Calculated properties

At the r2SCAN+rVV10 level, C16H10AuN6NaS6 (space group P2_1/c) shows a band gap pressure coefficient of -62.9 meV/GPa, a calculated dE_g/d ln V of 0.78 eV, a calculated hydrostatic deformation potential of the lowest direct gap (dE/d ln V) of 0.78 eV and a bulk modulus of 12.4 GPa.
At the DFT-HSE06 level, tetragonal NaCuGa$_2$Se$_4$ (space group I$\bar{4}$, no. 82) shows a calculated direct band gap of 1.80 eV and a calculated electronic band gap E$_g$ with SOC included of 1.78 eV.
According to DFT-r2SCAN, monoclinic SrLaPd$_2$ (space group P2$_1$/m, no. 11) has an elastic constant C$_{11}$ of 72.9 GPa, an elastic constant C$_{12}$ of 47.4 GPa, an elastic constant C$_{13}$ of 33.9 GPa, an elastic constant C$_{22}$ of 70.7 GPa, an elastic constant C$_{23}$ of 46.0 GPa and an elastic constant C$_{33}$ of 75.6 GPa.
At the DFT-r2SCAN level, trigonal BaSrPd$_2$In$_2$ (space group P$\bar{3}$m1, no. 164) shows an absorption cross section per unit volume of a small sphere in water from 400 to 700 nm of 36 μm²/μm³ and an absorption cross section per unit volume of a small sphere in water from 700 to 1350 nm of 7.1 μm²/μm³.
According to DFT-r2SCAN, triclinic W$_3$TeO$_{12}$ (space group P1, no. 1) has an E(VB) − E(VB−1) of 0.05 eV.
According to DFT-r2SCAN, hexagonal Zr$_4$InC$_2$S (space group P$\bar{6}$m2, no. 187) has a Zr 4d partial density of states at the Fermi level per eV per Zr atom of 0.34, an In 5s partial density of states at the Fermi level per eV per In atom of 0.028, an In 5p partial density of states at the Fermi level per eV per In atom of 0.12, a C 2p partial density of states at the Fermi level per eV per C atom of 0.023 and a S 3p partial density of states at the Fermi level per eV per S atom of 0.021.
At the r2SCAN shifted to the HSE06 gap level, CaC2O4 (space group C2/m) shows an absorption threshold for vertical transitions at α = 1 μm⁻¹ of 5.51 eV, a calculated absorption onset energy minus bandgap of 0.57 eV, an absorption threshold for vertical transitions at α = 10 μm⁻¹ of 6.34 eV, a 589 nm absorption coefficient due to k-conserving transitions of 0.00 per μm and an ideal PCE at 0.5 μm absorber thickness (direct transitions only) of 0.0 %.
According to DFT-r2SCAN, HfZrCuSi4 (space group Cmcm) has an imaginary part of the interband dielectric function at 0.5 eV of 35, an imaginary part of the interband dielectric function at 0.75 eV of 33, an imaginary part of the interband dielectric function at 1 eV of 39, an imaginary part of the interband dielectric function at 1.25 eV of 31, an imaginary part of the interband dielectric function at 1.5 eV of 27 and an imaginary part of the interband dielectric function at 2 eV of 23.
According to DFT-r2SCAN, orthorhombic Rh$_2$GeSb (space group Pmn2$_1$, no. 31) has a bulk modulus B of 162 GPa.
At the r2SCAN+rVV10 level, tetragonal La$_2$MgSb$_4$ (space group P$\bar{4}$m2, no. 115) shows a main component V$_{zz}$ of the EFG tensor at La of 8.00 ×10²¹ V/m², a La-site field-gradient asymmetry parameter of 0.50, a La quadrupolar coupling constant C$_Q$ (absolute value) of 39.8 MHz, a highest nuclear quadrupole resonance frequency of lanthanum of 8.32 MHz, a main component V$_{zz}$ of the EFG tensor at Mg of -0.65 ×10²¹ V/m² and a Mg-site field-gradient asymmetry parameter of 0.00.
According to DFT-r2SCAN, La10In3As3 (space group P-62m) has an As quadrupolar coupling constant C$_Q$ (absolute value) of 41.8 MHz and a highest nuclear quadrupole resonance frequency of arsenic of 23.0 MHz.
According to r2SCAN+rVV10, orthorhombic S (space group P2$_1$2$_1$2$_1$, no. 19) has an electron effective mass of 0.91 m0.
According to r2SCAN+rVV10, monoclinic Na$_2$TlAg$_3$Br$_6$ (space group C2/m, no. 12) has an effective mass of holes at 2° to the c-axis of 0.35 m0, a hole mass along the b-axis of 0.45 m0 and a m* of holes at 2° from the normal to (100) of 5.2 m0.
At the DFT-r2SCAN level, triclinic Cs$_2$PuO$_2$(OH)$_2$ (space group P$\bar{1}$, no. 2) shows a m$_e$*[100] of 3.1 m0.
At the DFT-r2SCAN level, cubic TaNb$_2$Ru (space group F$\bar{4}$3m, no. 216) shows a Ta 5d partial density of states at the Fermi level per eV per Ta atom of 0.33, a Nb 4d partial density of states at the Fermi level per eV per Nb atom of 0.58 and a Ru 4d partial density of states at the Fermi level per eV per Ru atom of 0.56.
At the DFT-HSE06 level, tetragonal Bi$_2$AmO$_4$I (space group P4/mmm, no. 123) shows a calculated direct band gap of 1.71 eV.
At the DFT-r2SCAN level, triclinic Cs$_2$Al$_2$O(PO$_4$)$_2$ (space group P$\bar{1}$, no. 2) shows an Al quadrupolar coupling constant C$_Q$ (absolute value) of 8.56 MHz, a highest nuclear quadrupole resonance frequency of aluminum of 2.57 MHz, a main component V$_{zz}$ of the EFG tensor at P of -4.38 ×10²¹ V/m² and a P-site field-gradient asymmetry parameter of 0.12.
According to DFT-r2SCAN, glaserite-type K3Na(SeO4)2 (space group P-3m1) has a r2SCAN-calculated gap in the absence of spin-orbit effects of 4.70 eV.
According to r2SCAN+rVV10, tetragonal Cs$_3$TaCl$_7$ (space group P4/mbm, no. 127) has a magnetic moment at the Ta site of 0.54 Bohr magnetons.
According to DFT-r2SCAN, monoclinic Ba$_3$PdIn$_2$ (space group C2/c, no. 15) has a closest Pd–In contact distance of 2.77 Å and a closest Ba–Pd contact distance of 3.22 Å.
At the DFT-r2SCAN level, ErPdZn (space group P-62m) (remark: metallic, and in good metals electrons carry most of the heat) shows a B/G of 3.92, a longitudinal sound velocity of 3.70 km/s, a S-wave velocity V$_S$ of 1.61 km/s, a mean sound speed of 1.82 km/s, a Debye temperature (Θ$_D$) of 203 K and a minimum lattice contribution to the thermal conductivity of 0.54 W/m-K.
At the DFT-r2SCAN level, monoclinic BaLa$_2$(Te$_3$O$_8$)(TeO$_3$)$_2$ (space group C2/c, no. 15) shows a barium 5p occupation number per atom of 5.9, a VBM-referenced center of mass of the occupied Ba 5p partial DOS of -10.64 eV, a lanthanum 5d occupation number per atom of 1.1, a VBM-referenced center of mass of the occupied La 5d partial DOS of -3.13 eV, a lanthanum 4f occupation number per atom of 0.2 and a VBM-referenced center of mass of the occupied La 4f partial DOS of -2.09 eV.
According to r2SCAN+U, monoclinic LiCr$_2$P$_3$O$_{10}$ (space group P2$_1$/m, no. 11) has an average Bader charge of Li of 0.92 e, an average Bader charge of Cr of 1.57 e, an average Bader charge of P of 3.88 e and an average Bader charge of O of -1.57 e.
At the DFT-r2SCAN level, tetragonal Ni$_8$Al (space group I4/mmm, no. 139) shows a magnetic moment at the Al site of -0.04 Bohr magnetons.
At the DFT-r2SCAN level, tetragonal Ba$_2$CuH$_5$ (space group I4mm, no. 107) shows a closest Cu–H contact distance of 1.64 Å and a closest Ba–H contact distance of 2.72 Å.
At the DFT-r2SCAN level, orthorhombic BaAgAuGa$_2$ (space group Imm2, no. 44) shows an absorption cross section per unit volume of a small sphere in water from 400 to 700 nm of 21 μm²/μm³ and an absorption cross section per unit volume of a small sphere in water from 700 to 1350 nm of 4.5 μm²/μm³.
According to DFT-r2SCAN, Pd2PtGa2 (space group Cmc21) has a reflectance at 450 nm of 52 %, a reflectance at 550 nm of 50 %, a reflectance at 633 nm of 56 % and a reflectance at 650 nm of 57 %.
At the r2SCAN shifted to the HSE06 gap level, monoclinic Na$_2$CdZrS$_4$ (space group P2/m, no. 10) shows a calculated absorption onset energy minus bandgap of 0.25 eV, an absorption threshold for vertical transitions at α = 10 μm⁻¹ of 2.93 eV, a 589 nm absorption coefficient due to k-conserving transitions of 0.86 per μm and an ideal PCE at 0.5 μm absorber thickness (direct transitions only) of 17.7 %.
At the DFT-r2SCAN level, Ba2AuGa4Al3 (space group P-4m2) shows a N(E$_F$) including spin-orbit coupling of 0.33 per eV per atom.
According to DFT-r2SCAN, tetragonal La$_2$Cu$_3$ZnSn$_4$ (space group P$\bar{4}$m2, no. 115) has a calculated electronic band gap E$_g$ with SOC included of 0.00 eV.
According to DFT-r2SCAN, orthorhombic Sc$_2$V$_4$Si$_5$ (space group Ibam, no. 72) has a Sc 3d partial density of states at the Fermi level per eV per Sc atom of 0.18, a V 3d partial density of states at the Fermi level per eV per V atom of 0.45 and a Si 3p partial density of states at the Fermi level per eV per Si atom of 0.032.
According to DFT-r2SCAN, PdHg (space group P213) has an ε$_1$ at 633 nm of -6.4 and an imaginary permittivity ε″ at 633 nm of 11.